{"formula": "polar orthorhombic (Pca21) Hf0.75Zr0.25O2 with Mg on 3.12% of the cation sites and compensating vacancies on 1.56% of the O sites", "case": "stress-free, one quasi-random Hf23Zr8MgO63 cell, uniform polarization reversal with the polar and spacer layers swapping roles", "xc": "PBEsol", "remark": "not checked against measurements; another path to the same state is lower", "polarisation switching barrier [meV per formula unit]": 98.3}
{"formula": "polar orthorhombic (Pca21) ZrO2 with uncompensated vacancies on 3.12% of the O sites", "case": "(001) film at +2% biaxial strain, Zr32O62 cell, lowest unconstrained path found for polarization reversal in 32 formula units", "xc": "r²SCAN+rVV10", "remark": "not checked against measurements; the path passes a structure below both polar states; a path that begins at a vacancy wasn't tried", "polarisation switching barrier [meV per formula unit]": 19.2}
{"formula": "polar Pca2₁ phase of Hf0.5Zr0.5O2 with 3.12 cat.% Sr and compensating vacancies on 1.56% of O sites", "case": "(001) film at -2% biaxial strain, one quasi-random Zr16Hf15SrO63 cell, lowest unconstrained path found for polarization reversal in 32 formula units", "xc": "LDA", "remark": "not checked against measurements", "polarisation switching barrier [meV per formula unit]": 30.1}
{"formula": "polar orthorhombic Hf0.5Zr0.5O2 (space group Pca2_1) with 3.12% of the cations replaced by La and 1.56% of the anions replaced by F", "case": "stress-free, one quasi-random Zr16Hf15LaO63F cell, uniform polarization reversal through the tetragonal structure", "xc": "HSE06 on r²SCAN+rVV10 geometries", "remark": "not checked against measurements", "polarisation switching barrier [meV per formula unit]": 54.3}
{"formula": "wurtzite AlN with Si on 6.25% of the cation sites and compensating vacancies on 2.08% of the cation sites", "case": "(0001) film at -1% biaxial strain, one quasi-random Al44Si3N48 cell, uniform polarization reversal through the layered hexagonal structure", "xc": "PBEsol", "remark": "not checked against measurements", "polarisation switching barrier [meV per formula unit]": 442.5, "energy of the switched state relative to the initial state, with the dopant sites unchanged [meV per formula unit]": -0.2, "switched charge density along c divided by two (Ps) [μC cm⁻²]": 140.4}
{"formula": "wurtzite AlN with Zn on 8.33% of the cation sites and Hf on 8.33% of the cation sites", "case": "(0001) film at +2% biaxial strain, one quasi-random Al40Zn4Hf4N48 cell, lowest unconstrained path found for polarization reversal in 48 formula units", "xc": "HSE06 on r²SCAN+rVV10 geometries", "remark": "not checked against measurements", "polarisation switching barrier [meV per formula unit]": 69.7}
{"formula": "wurtzite GaN alloyed with Mg and Ge at 25% and 25% of the cation sites, respectively", "case": "stress-free, one quasi-random Ga24Mg12Ge12N48 cell, lowest unconstrained path found for polarization reversal in 48 formula units", "xc": "LDA", "remark": "not checked against measurements", "polarisation switching barrier [meV per formula unit]": 105.0}
{"formula": "wurtzite GaN alloyed with Be and Si at 16.7% and 16.7% of the cation sites, respectively", "case": "stress-free, one quasi-random Ga32Be8Si8N48 cell, uniform polarization reversal through the layered hexagonal structure", "xc": "PBEsol", "remark": "not checked against measurements", "polarisation switching barrier [meV per formula unit]": 459.9, "energy of the switched state relative to the initial state, with the dopant sites unchanged [meV per formula unit]": 1.3, "switched charge density along c divided by two (Ps) [μC cm⁻²]": 142.1}
{"formula": "wurtzite AlN alloyed with Be and Ti at 16.7% and 16.7% of the cation sites, respectively", "case": "stress-free, one quasi-random Al32Be8Ti8N48 cell, lowest unconstrained path found for polarization reversal in 48 formula units", "xc": "PBEsol", "remark": "not checked against measurements", "polarisation switching barrier [meV per formula unit]": 60.3}
{"formula": "wurtzite AlN alloyed with Mg and Zr at 8.33% and 8.33% of the cation sites, respectively", "case": "(0001) film at +1% biaxial strain, one quasi-random Al40Mg4Zr4N48 cell, lowest unconstrained path found for polarization reversal in 48 formula units", "xc": "r2SCAN", "remark": "not checked against measurements", "polarisation switching barrier [meV per formula unit]": 73.0}
{"formula": "polar Pca2₁ phase of Hf0.75Zr0.25O2 with 6.25 cat.% Al and compensating vacancies on 1.56% of O sites", "case": "stress-free, one quasi-random Hf23Zr7Al2O63 cell, uniform polarization reversal through the tetragonal structure", "xc": "LDA", "remark": "not checked against measurements; the tetragonal structure is distorted", "polarisation switching barrier [meV per formula unit]": 54.7, "energy of the switched state relative to the initial state, with the dopant sites unchanged [meV per formula unit]": 36.9, "switched charge density along c divided by two (Ps) [μC cm⁻²]": 47.9}
{"formula": "wurtzite Al0.75Sc0.25N in which Ca replaces 2.08% of the cations and O replaces 2.08% of the anions", "case": "stress-free, one quasi-random Al35Sc12CaN47O cell, lowest unconstrained path found for polarization reversal in 48 formula units", "xc": "r²SCAN+rVV10", "remark": "not checked against measurements", "polarisation switching barrier [meV per formula unit]": 77.9}